1. bare Ru(0001), surface Ru atom (bonded to 9 Ru, and to Cl and Hf of the adsorbate; level with the adsorbate-free surface's top heavy atom) beside reacted HfCp2Cl2 (split into C10H10ClHf (on Ru) and Cl (on Ru)), coverage 0.99 per nm²: r2SCAN ΔSCF on r2SCAN+rVV10 geometries (remark: its lab check passed, but had no case like this; other products may be lower) Ru 3d5/2 binding energy (referenced to the Fermi level, calibrated to one measured line) 279.74 eV, Ru 3d5/2 chemical shift referenced to the substrate's own Ru 3d5/2 line -0.25 eV, initial-state term of ΔE_B(Ru 3d5/2) relative to the substrate line -0.20 eV, screening component of the substrate-referenced ruthenium 3d5/2 binding-energy shift -0.05 eV